Simulation summary

| Crystal | Case | Functional | Remark | Bader charge of N (ground state) [e] | Bader charge of N (with the core hole, counting its charge) [e] |
|---|---|---|---|---|---|
| β-Si3N4 (0001) facet functionalized with NH2 at 6.0/nm² and NH at 6.0/nm² | surface N atom (bonded to 2 H, and to C of the adsorbate; 1.7 Å above the adsorbate-free surface's top heavy atom) beside reacted MeCHO (turned into C2H6NO (with NH2 from the slab, on Si)), adsorbate coverage of 0.67 per nm² | r²SCAN on r²SCAN+rVV10 geometries | other products may be lower | -1.20 | -1.21 |